Calculated properties

[a mean-field microkinetic model on rev-vdW-DF2 (worse than guessing on published processes)] AB-type thermal ALD of W on the W(110) surface with A = WF6 and B = AlH3(N(CH3)3), doses: 10 Pa for 2 s then 100 Pa for 10 s, with 5 s purges (remark: this model missed its lab check; some by-products' volatility is assumed; saturation is unsure, as dense layers rebuild the surface; by-products leave only because the model's crowding weakens their binding; the cycles deposit an excess of the co-reactant's metal, off the film's composition, with solid C favoured; the co-reactant alone keeps depositing its own metal; the outcome rests on a by-product's vapour pressure, which is very unsure): net W growth per cycle (400 °C) = 6.7 atoms/nm²